Task: estimate the r2SCAN result for a vacancy on the O sublattice adjacent to an interstitial H atom (V_O–H_i) in C-type Y2O3 (q = -1) (remark: leaves out electrons in basins with no nucleus).
Answer: Y Bader charge (one atom, 3.2 Å from the defect center) 2.19 e, O Bader charge (one atom, 3.3 Å from the defect center) -1.48 e, O Bader charge (one atom, 4.0 Å from the defect center) -1.45 e, avg. Bader charge (2 Y sites, 4.1 Å from defect center) 2.20 e, O Bader charge (one atom, 4.2 Å from the defect center) -1.45 e and Y Bader charge (one atom, 4.2 Å from the defect center) 1.95 e

Task: estimate the rev-vdW-DF2 result for one Y atom on a free-standing 1H-TaS2 sheet with an O impurity on one S site of the upper surface (adsorbed state for incidence from below).
Answer: q_Bader(Y) 1.76 e, Hirshfeld moment on Y 0.00 Bohr magnetons, M_tot 0 Bohr magnetons, d_min(Y–S) 2.46 Å and d_min(Y–Ta) 3.43 Å